Task: estimate the HSE06 on r²SCAN geometries result for an In atom (neighbours O at 2.10, 2.15, 2.26 and 2.49 Å; H at 2.44 Å; nearest metal Zn at 2.72 Å; 2.27 Å from the defect) with the most spin in its sphere at an O vacancy holding one H (charge 0; as H on metal; the missing O was bonded to 1 In, 1 Ga and 1 Zn; nearest metals Ga at 1.7 Å, Zn at 2.2 Å, In at 2.3 Å, Ga at 2.8 Å and Ga at 3.3 Å) in low-density amorphous InGaZnO4 (5.53 g/cm³) (remark: a learned potential made the glass; it may ionize in a larger cell; this form is never the stable one in HSE06).
Answer: s-orbital spin population in the atom's PAW sphere 0.260 electrons, p-orbital spin population in the atom's PAW sphere 0.053 electrons and d-orbital spin population in the atom's PAW sphere 0.002 electrons